Calculated properties

Formula; Case; Theory; Remark; Result
Y at the Cu/β-Si3N4 coincidence phase boundary, (111) plane of Cu against (0001) plane of β-Si3N4; one solute atom per 0.50 nm², matched at 9:1 surface cells, rotated by 0°, Si3N4 strained by -0.3% and -0.3%; DFT-r2SCAN; "not checked against measurements; an idealized interface, with no sites tried inside the Si3N4; may not be fully relaxed; the conductor would break within itself first; the fracture surfaces are metastable"; free-surface segregation energy from a substitutional site in bulk Cu (negative if bound) (solute on the Cu fracture surface) -2.65 eV
Hf at the Σ13 (320)[001] symmetric tilt grain boundary in fcc Cu; one solute atom per 0.69 nm²; DFT-r2SCAN; not checked against measurements; free-surface segregation energy from a substitutional site in bulk Cu (negative if bound) (solute left where the cleavage finds it) -0.07 eV